| Crystal | Symmetry | Functional | Result |
|---|---|---|---|
| Sr2ZnIn4Ga3 | P-4m2 | DFT-r2SCAN | Im ε_inter at ħω = 3 eV 19; Im ε_inter at ħω = 5 eV 4.2 |
| Y3RhPtIn3Ge | P-6 | DFT-r2SCAN | Im ε_inter at ħω = 0.5 eV 24; Im ε_inter at ħω = 0.75 eV 23; Im ε_inter at ħω = 1 eV 24; Im ε_inter at ħω = 1.25 eV 19; Im ε_inter at ħω = 1.5 eV 24; Im ε_inter at ħω = 2 eV 21 |
| ScTiCo2 | P4/mmm | DFT-r2SCAN | Im ε_inter at ħω = 0.5 eV 11; Im ε_inter at ħω = 0.75 eV 4.1; Im ε_inter at ħω = 1 eV 6.8; Im ε_inter at ħω = 1.25 eV 13; Im ε_inter at ħω = 1.5 eV 17; Im ε_inter at ħω = 2 eV 19 |
| NbW3Te6Se2 | Pmm2 | r2SCAN+rVV10 | Im ε_inter at ħω = 3 eV 11; Im ε_inter at ħω = 5 eV 13 |
| Ba2AgSb2 | C2/m | r2SCAN+rVV10 | Im ε_inter at ħω = 0.5 eV 0.10; Im ε_inter at ħω = 0.75 eV 0.45; Im ε_inter at ħω = 1 eV 2.2; Im ε_inter at ħω = 1.25 eV 4.5; Im ε_inter at ħω = 1.5 eV 9.3; Im ε_inter at ħω = 2 eV 15 |
| Ba2CuN2 | I4/mmm | DFT-r2SCAN | Im ε_inter at ħω = 0.5 eV 7.2; Im ε_inter at ħω = 0.75 eV 1.2; Im ε_inter at ħω = 1 eV 1.0; Im ε_inter at ħω = 1.25 eV 10; Im ε_inter at ħω = 1.5 eV 6.6; Im ε_inter at ħω = 2 eV 1.9 |
| La6P5S | C2/m | r2SCAN+rVV10 | Im ε_inter at ħω = 0.5 eV 0.35; Im ε_inter at ħω = 0.75 eV 0.11; Im ε_inter at ħω = 1 eV 0.05; Im ε_inter at ħω = 1.25 eV 0.42; Im ε_inter at ħω = 1.5 eV 3.2; Im ε_inter at ħω = 2 eV 6.7 |
| La4Mg5Co2 | P2/m | DFT-r2SCAN | Im ε_inter at ħω = 0.5 eV 87; Im ε_inter at ħω = 0.75 eV 54; Im ε_inter at ħω = 1 eV 42; Im ε_inter at ħω = 1.25 eV 32; Im ε_inter at ħω = 1.5 eV 23; Im ε_inter at ħω = 2 eV 15 |
| BaSrBiO4 | I4mm | DFT-r2SCAN | Im ε_inter at ħω = 0.5 eV 0.00; Im ε_inter at ħω = 0.75 eV 0.00; Im ε_inter at ħω = 1 eV 0.00; Im ε_inter at ħω = 1.25 eV 0.00; Im ε_inter at ħω = 1.5 eV 0.00; Im ε_inter at ħω = 2 eV 0.00 |
| Y5Te5S2 | C2/m | r2SCAN+rVV10 | Im ε_inter at ħω = 0.5 eV 5.7; Im ε_inter at ħω = 0.75 eV 4.1; Im ε_inter at ħω = 1 eV 4.3; Im ε_inter at ħω = 1.25 eV 3.3; Im ε_inter at ħω = 1.5 eV 1.7; Im ε_inter at ħω = 2 eV 1.3 |
| Sr3Zn2Al7 | R-3m | DFT-r2SCAN | Im ε_inter at ħω = 3 eV 14; Im ε_inter at ħω = 5 eV 3.8 |
| Y4C2BiSb | P-6m2 | DFT-r2SCAN | Im ε_inter at ħω = 0.5 eV 23; Im ε_inter at ħω = 0.75 eV 22; Im ε_inter at ħω = 1 eV 14; Im ε_inter at ħω = 1.25 eV 12; Im ε_inter at ħω = 1.5 eV 13; Im ε_inter at ħω = 2 eV 13 |